{"compound": "Mg3PdZn2", "space_group": "P4/mmm", "method": "GGA-PBEsol", "electronic DOS in a window of about ±0.2 eV centered on the Fermi energy [states/eV per atom]": 0.281, "isotropically averaged Drude plasma energy [eV]": 7.084, "unscreened plasma energy in the basal plane [eV]": 7.339, "c-axis Drude plasma frequency [eV]": 6.545, "directionally averaged resistivity–mean free path product [10⁻¹⁶ Ω m²]": 11.06, "in-plane ρλ product [10⁻¹⁶ Ω m²]": 10.56}
{"compound": "WRh2Al", "space_group": "I4/mmm", "system": "in the TaRh2Al lattice", "method": "GGA-PBEsol", "electronic DOS in a window of about ±0.2 eV centered on the Fermi energy [states/eV per atom]": 0.953, "average band velocity magnitude at EF [10⁵ m/s]": 2.813, "isotropically averaged Drude plasma energy [eV]": 4.440, "unscreened plasma energy in the basal plane [eV]": 4.592, "c-axis Drude plasma frequency [eV]": 4.120, "directionally averaged resistivity–mean free path product [10⁻¹⁶ Ω m²]": 8.534}
{"compound": "MgNi2Al", "space_group": "P4/mmm", "system": "+2.25% uniaxial deformation along [110]", "method": "r²SCAN+rVV10", "electronic DOS in a window of about ±0.2 eV centered on the Fermi energy [states/eV per atom]": 0.536, "average band velocity magnitude at EF [10⁵ m/s]": 4.949, "ΔE vs. the undeformed cell [meV/atom]": 3.223, "uniaxial tensile stress (negative in compression) [GPa]": 3.889}
{"compound": "Ta4NiAl", "space_group": "I422", "method": "GGA-PBEsol", "electronic DOS in a window of about ±0.2 eV centered on the Fermi energy [states/eV per atom]": 0.954, "shear modulus (VRH average) [GPa]": 54.80, "modulus of elasticity (Hill average) [GPa]": 151.0, "elastic modulus C11 [GPa]": 290.8, "elastic modulus C12 [GPa]": 175.5, "elastic modulus C13 [GPa]": 157.5}